Computed values

Compound & System & Method & Mean Bader charge of Ti [e] & Mean Bader charge of Zr [e] & Mean Bader charge of Hf [e] & Mean Bader charge of O [e] \\
\hline
polar orthorhombic (Pca21) Hf0.25Zr0.75O2 with Ti on 6.25% of the cation sites & stress-free, one quasi-random Zr23Hf7Ti2O64 cell & r2SCAN+rVV10 & 2.36 & 2.69 & 2.73 & -1.34 \\